Simulation summary

DFT (PBEsol) run on TaNb(010) slab (space group Cmmm, no. 65), d_slab = 13.9 Å finished: surface energy = 2.46 J/m²
DFT (PBEsol) run on bcc In(001) slab, d_slab = 11.2 Å finished: surface energy = 0.53 J/m² [experiment: In (I4/mmm): mean surface energy = 0.63 J/m² (generally measured just below melting point)]
DFT (PBEsol) run on InAl3As4 (space group Cc, no. 9) finished: density = 4.264 g/cm³, mean distance to the nearest neighbour = 2.474 Å, lattice constant a = 14.16 Å, lattice constant b = 8.172 Å, lattice constant c = 7.075 Å, β of the conventional cell = 109.5 °
HSE06@PBE run on BPC2, film, in (110) orientation,, approximately 11 Å in thickness, {112}-oriented in the parent tetragonal frame, indium in place of the outermost boron finished: electron affinity = 4.21 eV